## Sc2Sb2Se3Te3 in Pm, at 1 GPa
r2SCAN+D3(BJ) results
first-shell Te bond distance (max.): 3.046 Å
ΔV/V: -3.126 %